Sn2CdHgS4 [P2/m] / DFT (r2SCAN) (remark: doubtful: the cell and its end members may not have kept one structure) / ΔE_mix vs. P-3m1 SnHgS2 and P-3m1 SnCdS2 124.2 meV atom⁻¹
Sn4Cd3HgS8 [P-3m1] / DFT (r2SCAN) (remark: doubtful: the cell and its end members may not have kept one structure) / ΔE_mix vs. P-3m1 SnHgS2 and P-3m1 SnCdS2 185.2 meV atom⁻¹
Sn4CdHg3S8 [P-3m1] / PET-OMat-S (machine-learned potential) (remark: doubtful: the cell and its end members may not have kept one structure) / ΔE_mix vs. P-3m1 SnHgS2 and P-3m1 SnCdS2 54.04 meV atom⁻¹